DFT results

PbSiGe2 (space group P3m1), (11-20) surface, 4.2 Å film by PBE → ionization energy 4.71 eV